Computed values

According to r2SCAN+rVV10, a surface Pt atom (bonded to 9 Pt, and to Si of the adsorbate; 0.1 Å above the adsorbate-free surface's top heavy atom) beside reacted SiH4 (split into SiH (on Pt) and 3 × H (on Pt)) on bare Pt(111) (coverage 0.94 per nm²) (remark: other products may be lower) has a Pt-Pt bond length (min) of 2.69 Å, a largest bond length d(Pt–Pt) of 2.89 Å and a r(Pt_surf–Si_ads) of 2.27 Å.